amorphous SiO2 with 4.1 OH per nm², etch step (*O)2SiF2 + Cl2(g) → (*O)SiClF2 + *OCl (Cl2 breaking the Si-O back bond; once the site has reacted with 1 HF), at the Si that starts bonded to F at 1.57, F at 1.58, O at 1.61 and O at 1.61 Å, whose 1.61 Å bond breaks, 1.45 nm² cell | HSE06-D3(BJ)//r2SCAN+rVV10 with a CCSD(T) cluster correction (remark: not checked against measurements; one patch of a glass that a learned potential made; one site of one small amorphous model; the surface is metastable, as it has a lower form) | adsorption energy ΔE$_{ads}$ of the unreacted species (more negative = more strongly bound): -0.34 eV | energy of the product state with respect to the non-interacting reactants: 1.03 eV
gaseous WOI4 | PBE0-D3(BJ) | total dipole moment: 0.81 D | HOMO eigenvalue: -7.07 eV | calculated HOMO-LUMO gap: 2.05 eV | ZPE: 15.5 kJ mol⁻¹ | S$_m$° (T = 298 K): 455 J/(mol K)
amorphous InGaZnO4, O atom (bonded to 1 Ga and 3 Zn; to 1 In, 1 Ga and 2 Zn without the defect; 2.46 Å from the defect) at interstitial H (charge -1; as a hydroxyl; nearest metals Zn at 2.3 Å, Ga at 2.4 Å, Zn at 2.6 Å, Ga at 2.7 Å and Zn at 2.7 Å) | LAK on r2SCAN geometries (remark: such values missed their lab check; a learned potential made the glass; the structure isn't a minimum in HSE06; it may ionize in a larger cell; metals trap two of the electrons, and in HSE06 such forms are almost never as stable as charge +1; includes a lasting rearrangement of the glass) | ¹⁷O C_Q: -3.22 MHz
substrate-free HfO$_2$ film with a thickness of 6 cation layers, cut parallel to the (001) plane of the polar Pca21 crystal, polar axis c, 1×2 cell, with 2 × (OH⁻ added on the positive face and H⁺ added on the negative face), doped with 1 N for O and 1 F for O per 52 Å² cell, dopants in the middle layers | r2SCAN+rVV10 (remark: not checked against measurements; sensitive to the arrangement of H; the k-mesh can miss a band edge) | ionisation potential at the positive polar surface: 6.15 eV | ionization energy of the negative polar surface: 5.35 eV | P+ surface electron affinity: 2.46 eV | electron affinity E$_{vac}$ − E$_C$ on the side with negative bound polarization charge: 1.65 eV | calculated electronic band gap (counting any surface states): 3.7 eV
a-Al$_2$O$_3$, reaction Al-O + NH3 → Al-NH2 + H-O of one molecule with one Al-O bond, at one 1.83 Å bond picked for a low transition state, with the attacked Al bonded to 5 O, and the leaving O to 3 Al at angles of 118° and 148° to the bond, in the product | r2SCAN+rVV10 (remark: a learned potential made the glass; other bonds change too) | distance of the departing oxygen atom from the attacked aluminum atom: 2.82 Å | Al–N distance (attacked atom to the molecule's N): 1.90 Å | d(N_molecule–H_transferred): 2.50 Å | internuclear distance r from the migrating H to the leaving-group O: 0.97 Å
HCOOH adsorbed on Si(100)-(2×1), with one OH and one H on each dimer, and every OH on the same side of the row, coverage 0.85 per nm², reacted: 1 of its O on 1 Si, its C on 1 Si, inserted into a surface bond, and in the surface 1 Si-Si bond opened | RPBE-D3//r2SCAN+rVV10 (remark: not checked against measurements; other products may be lower) | reaction energy for chemisorption from the gas, with reaction at the surface (negative = exothermic): -0.53 eV
decomposition of surface-bound MoOBr$_3$ to surface-bound MoOBr$_2$ and bromine adatom on Mo(111) | RPBE//rev-vdW-DF2 (remark: this method puts whole depositions too far uphill) | Δ$_r$E for separately adsorbed species: -1.86 eV
cyclo[C(CH(CH$_3$)$_2$)CHCHC(CH$_3$)(O)CHCH]_ad → cyclo[C(C(CH$_3$)$_2$)CHCHC(CH$_3$)(O)CHCH]_ad + H_ad on the (10$\bar{1}$1) surface of Ru | rev-vdW-DF2 | C–H distance in the transition state, breaking bond: 1.47 Å | magnitude of the imaginary vibrational wavenumber at the saddle point, slab kept rigid: 503 cm^-1 | q$_{ads}$(TS), net Bader charge: -0.93 e | E$_{ZPE}$(TS) − E$_{ZPE}$(IS): -0.12 eV
WSi$_2$ (tungsten silicide) (I4/mmm), Si-site Sb at a (110) planar stacking fault (SF), with a shift of 1/4[1-11] | r2SCAN (remark: not checked against measurements) | segregation energy at the site closest to the fault plane (negative = bound): 0.318 eV | ΔE$_{seg}$ (most favorable site near the fault, negative = segregation favored): 0.040 eV
amorphous Ta$_2$O$_5$ with 4.7 OH/nm², reaction MoCl5 → MoCl4* + Cl* at a full inhibitor layer of butylphosphonic acid (bound by BuPO3H2 + OH* → PC4H10O3* + H2O; 4.7 per nm²), 1.27 nm² cell, gas at 10 Pa | transition-state theory on optB88-vdW//r2SCAN+rVV10 (remark: not checked against measurements; from a constrained structure, not a true saddle; one patch of a glass that a learned potential made; the final products' energy is unknown; the slab has a lower form; with estimated vibrations) | log10 of the net turnover frequency in s⁻¹ at 250 °C, neglecting competing reactions: -47.2 | log10 of the net turnover frequency in s⁻¹ at 400 °C, neglecting competing reactions: -36.7 | log10 of the net turnover frequency in s⁻¹ at 550 °C, neglecting competing reactions: -30.0
substrate-free Hf$_{0.5}$Zr$_{0.5}$O$_2$ film with a thickness of 8 cation layers, cut parallel to the (011) plane of the polar Pca21 crystal, polar axis c, Hf and Zr in alternate planes, with 1 H2O taken up on each face per 37 Å² cell | r2SCAN+rVV10 (remark: not checked against measurements; it may have no barrier to the lower form; sensitive to the arrangement of H; only metastable) | vacuum level difference between the polar faces (positive minus negative): -2.01 eV
O-vacancy center near the interface of a nitrided SiO$_2$ gate dielectric on polar-oriented 4H-SiC, 5.5 Å into the amorphous SiO2 from interface 1, the Si face, (0001), of 4H-SiC against nitrided SiO2, at a site bonded to 2 Si | r2SCAN (remark: one site in one model; a metastable level in HSE06; not converged with the cell's size; the same calculation in HSE06 missed its lab check) | +2/+1 CTL referenced to the 4H-SiC VBM: 0.53 eV
reaction Si(OH)$_3$-OHf(OH)$_3$ + HF + H$_3$O⁺ (aqueous Si–O cleavage, Hf silicate cluster model), 3 further explicit waters, etchant at 1 mol/L, its parts already together, associative path | ωB97M-V/SMD//B3LYP-D4 (remark: this method missed its lab check; the metal has fewer neighbors than in many solids, so may react far more easily than its film; the metal may hold too few waters; forms with a further bridge, which can be much lower, were left out) | largest free energy barrier at 25 °C measured from the reactants or any preceding minimum: 59.3 kJ mol⁻¹ | common logarithm of the transition-state theory (TST) rate per bond per second with 1 molar pre-associated etchant at 25 °C: 2.4
zinc-blende SiGe, germanium monovacancy, an ordered alloy, charge -1, spin 1/2, about Cs symmetry, nucleus: Si with 3 Ge at 2.42 to 2.46 Å, with the most spin | PBEsol on HSE06 geometries (remark: a lower, rearranged state exists; the state is in doubt; the ground state is unsure; the isotropic part lacks core polarization) | isotropic ²⁹Si hyperfine parameter A$_{iso}$: -313 MHz | A$_{dip}$(²⁹Si) (A∥ = A$_{iso}$ + 2A_dip): -18.6 MHz
amorphous InGaZnO_x (In/Ga/Zn molar ratio 10/1/1), In atom (bonded to 6 O; 3.97 Å from the defect) at an O vacancy holding two H (charge 0; as two H on metals; the missing O was bonded to 3 In and 1 Zn; nearest metals In at 2.1 Å, In at 2.2 Å, Zn at 2.3 Å, In at 3.1 Å and In at 3.2 Å) | LAK on r2SCAN geometries (remark: such values missed their lab check, which had only other elements; a learned potential made the glass) | ¹¹⁵In quadrupolar coupling constant C_Q: 187 MHz
clean NiAl(110), O atom (bonded to C; O-C 1.15 Å; one of 2 alike) of intact adsorbed Co(CO)3(NO), coverage 1.08 per nm² | r2SCAN ΔSCF on r2SCAN+rVV10 geometries (remark: not checked against measurements) | O 1s binding energy shift relative to O bonded to C in gas-phase Co(CO)$_3$(NO) (work function of the adsorbate-free surface added): -2.80 eV | initial-state component of the O 1s binding energy shift with respect to O bound to C in gaseous Co(CO)$_3$(NO), vacuum-referenced by adding the adsorbate-free surface's work function: -0.14 eV | final-state contribution to the O 1s core-level shift relative to O bonded to C in gas-phase Co(CO)$_3$(NO), with the work function of the adsorbate-free surface added: -2.66 eV
the reaction Mo(NH3)(CO)2* → Mo(NH3)(CO)* + CO* on Mo/N-terminated β-Mo2N(001) | harmonic transition-state theory on RPBE//rev-vdW-DF2 (remark: the surface itself rearranges; no saddle, as the path falls straight to the products) | log10(k$_f$/s⁻¹) at 200 °C: 3.6 | log10(k$_f$/s⁻¹) at 300 °C: 5.4 | log10(k$_f$/s⁻¹) at 400 °C: 6.6
fluorinated monoclinic ZrO2(-111), with 18.0 F per nm², ligand transfer F* + HBr → Br* + HF, which hands Br to a top Zr atom (originally bonded to 5 F and 3 O), 1.33 nm² cell | r2SCAN+rVV10 (remark: the starting site has a lower form; the surface is metastable, as it has a lower form) | ΔZPE of adsorption before reaction: 0.04 eV
adsorbed O$_2$ on Sc–Si-terminated ScSi(010) (lattice constants ordered c < a < b) | detailed balance with unit sticking on r2SCAN+rVV10//rev-vdW-DF2 (remark: the same calculation in rev-vdW-DF2 missed its lab check on binding energies; the program warned about an electronic state) | lg(k$_{des}$/s⁻¹) at T = 200 °C: -25.6 | lg(k$_{des}$/s⁻¹) at T = 300 °C: -18.3 | lg(k$_{des}$/s⁻¹) at T = 400 °C: -13.3
β-Ga2O3 (C2/m), Te on O's site, on the O site with 3 Ga neighbours at a mean 1.91 Å, net spin 1 μB at charge +1 and 0 μB at charge 0 | HISS (remark: one charge is never the lowest (negative U); the host also self-traps holes; such values missed their lab check) | photon energy of vertical emission on hole capture at charge 0, if radiative: 1.59 eV | vertical excitation energy from the VBM to the defect level, initial charge state +1: 3.75 eV
splitting of a free WO$_2$(NH$_2$)$_2$ molecule into neutral WO(NH$_2$)$_2$ and O fragments | CCSD(T)//ωB97X-D3(BJ) (remark: not checked against measurements) | ΔE$_{diss}$(0 K): 7.15 eV
2-atom Cu cluster on TiN(111) capped by 1 ML NH occupying the N sites of the following layer, lowest flat-lying form | r2SCAN+rVV10 (remark: an idealized termination) | closest Cu···Cu contact within the cluster: 2.55 Å | shortest distance to a surface N atom: 1.90 Å | q$_B$(cluster): 1.04 e | net Hirshfeld spin moment of the cluster: 0.0 μ_B | energy to detach the cluster from the support with its shape held frozen (positive if bound): 2.40 eV
gas-phase dissociative electron attachment e⁻ + Mg(vinyl)Cl → MgCl + C2H3⁻ | B2GP-PLYP-D3(BJ)//ωB97X-D3(BJ) (remark: not checked against measurements) | reaction threshold energy from thermochemistry at 0 K: 2.40 eV
5-layer stack of MoS2 in AbA BcB AbA BaB CbC stacking, sites lettered from the bottom, anions in capitals | r2SCAN+rVV10 (remark: not checked against measurements) | interlayer binding energy per van der Waals gap: 22.19 meV/Å² | Δφ (electrostatic potential in vacuum, above minus below): 56.6 mV | vertical electric polarisation P_2D (upwards taken as positive): 0.501 pC/m